DFT results

Task: estimate the PBEsol with the coupling to phonons result for Hf₂ZrTiN₄ (#166).
Answer: γ 10.76 mJ/(mol K²)

Task: estimate the PBEsol with the coupling to phonons result for MoTc₄Si₃ (#140).
Answer: γ 34.67 mJ/(mol K²)

Task: estimate the PBEsol with the coupling to phonons result for ThTl₃ (#221).
Answer: γ 7.90 mJ/(mol K²)

Task: estimate the PBEsol with the coupling to phonons result for Ca4Ta3NbN8 (R-3m).
Answer: γ 22.71 mJ/(mol K²)

Task: estimate the PBEsol with the coupling to phonons result for Th2NiC2 (I4/mmm).
Answer: γ 4.73 mJ/(mol K²)

Task: estimate the PBEsol with the coupling to phonons result for Sc₅S₄Cl₂ (#164).
Answer: γ 23.87 mJ/(mol K²)

Q: What does PBEsol with the coupling to phonons give for ZrNb₁₃N (#123)?
A: The γ is 98.31 mJ/(mol K²).

Task: estimate the PBEsol with the coupling to phonons result for LiZn₂SnO₄ (#121).
Answer: γ 7.91 mJ/(mol K²)